Calculated properties

formula; symmetry; method; result
NiAsO₂; #1; r²SCAN+U; net moment 0.00 μB/atom
Ag₂ZnGa₃; #12; DFT (r2SCAN); "colour CIELAB (L*) 93; colour CIELAB (a*) -1; colour CIELAB (b*) 1; colour CIELAB (C*) 1"
phosphorus oxynitride; #9; DFT (r2SCAN); theoretical band gap 5.79 eV
CaPd₂In₇; #139; DFT (r2SCAN); "mean Bader charge (Ca) 1.28 e; mean Bader charge (Pd) -0.91 e; mean Bader charge (In) 0.08 e"
Ba₈PdPt₃; #166; r²SCAN+rVV10; "plasma frequency 2.47 eV; rms Fermi velocity 4.77 ×10⁵ m/s; resistivity times mean free path 39.3 ×10⁻¹⁶ Ω m²; lowest plasma frequency 2.47 eV; highest plasma frequency 2.48 eV; resistivity times mean free path along best axis 38.0 ×10⁻¹⁶ Ω m²"
RhNbO4; Cmmm; DFT (r2SCAN); "interband ε2 (0.5 eV) 0.14; interband ε2 (0.75 eV) 0.63; interband ε2 (1 eV) 1.0; interband ε2 (1.25 eV) 2.4; interband ε2 (1.5 eV) 3.4; interband ε2 (2 eV) 3.0"
Tl₂InMoF₆; #59; r²SCAN+U; "sizes of spin moments (with spin-orbit coupling, Mo) 1.71 μB; net spin moment (with spin-orbit coupling) 3.00 μB per formula unit"
Sr₅In₄; #12; DFT (r2SCAN); "nearest neighbours (In–In) 2.90 Å; nearest neighbours (Sr–In) 3.48 Å"